Calculated properties

At the r2SCAN with HSE06 band edges level, a Ta interstitial (Ta_i) in cubic In2O3 (remark: further charges may be stable) shows an unpaired-spin count for q = +5 of 0.00 and an unpaired-spin count for q = +4 of 1.
At the HSE06 level, Co substituting for Cu (CoCu) in CuTb3SiSe7 [P6_3] (remark: 4f levels left out) shows a transition level ε(0/+1) measured from the VBM of 1.10 eV and a donor ionization energy (0/+1) of 1.26 eV.
According to r2SCAN+rVV10, the (111) surface of vacancy-ordered double perovskite Cs2TeCl6 [Fm-3m] (ending in CsCl3 over Te) has a shift of the outer Cl atoms toward the vacuum, relative to the slab midplane of 0.01 angstrom and a shift of the outer Cs atoms toward the vacuum, relative to the slab midplane of -0.12 angstrom.
According to r2SCAN with HSE06 band edges, Er on Sr's site in BaSr2O3 [Immm] (in the growth that favours it most) has a formation energy with the Fermi level at midgap of -1.03 eV.